1. bare W(110) surface, surface W atom (bonded to H and 10 W, and to Cl of the adsorbate; level with the adsorbate-free surface's top heavy atom) beside reacted HfCp2Cl2 (split into C10H9ClHf (on W), H (on W) and Cl (on W)), surface coverage 0.88 nm⁻²: RPBE ΔSCF on r2SCAN+rVV10 geometries (remark: its lab check passed, but had no case like this; other products may be lower) W 4f7/2 binding energy (referenced to the Fermi level, calibrated to one measured line) 31.35 eV, W 4f7/2 chemical shift referenced to the substrate's own W 4f7/2 line -0.04 eV